Simulation summary

amorphous InGaZnO₄, Zn atom (bonded to 5 O; 3.64 Å from the defect) at an O vacancy holding two H (charge 0; as two H on metals; the missing O was bonded to 3 In and 1 Zn; nearest metals In at 2.1 Å, In at 2.3 Å, Zn at 2.3 Å, In at 2.4 Å and Zn at 2.9 Å)
functional: HSE06 on r2SCAN geometries
remark: such values missed their lab check; a learned potential made the glass; includes a lasting rearrangement of the glass
⁶⁷Zn quadrupole coupling constant (C_Q): 29.9 MHz